rev-vdW-DF2 predicts that Br6 In2 Zr1 (R-3) has a bulk modulus of 15 GPa. GGA-PBEsol predicts that Al4 Co5 W1 (P4/mmm) has a bulk modulus of 216 GPa. HSE predicts that RbCaH3 (Pm-3m) has a bulk modulus of 25 GPa. PET-MAD-S 1.6 (machine-learned potential) predicts that Bi5 Cs6 Sb1 Sn2 (P1) has a bulk modulus of 14 GPa. GGA-PBEsol gives In3P2Sb (Cmc21) a bulk modulus of 56 GPa. EAM (force field) gives Au8 Cu1 (I4/mmm) a bulk modulus of 177 GPa. r²SCAN predicts that Bi1 Co1 Cu1 In1 (Pmn21) has a bulk modulus of 100 GPa. GGA-PBEsol gives LiTlSSe (I212121) a bulk modulus of 33 GPa. PET-OMAD-S (machine-learned potential) gives Al1 Ga1 S1 Se2 (Cc) a bulk modulus of 30 GPa. GGA-PBEsol predicts that Pd2Ag5 (C2/c) has a bulk modulus of 140 GPa. PET-OMAD-S (machine-learned potential) gives Ba1 In5 Rh2 (Immm) a bulk modulus of 60 GPa. PET-OMat-S+D3(BJ) (machine-learned potential) predicts that AgInSTe (Cc) has a bulk modulus of 45 GPa.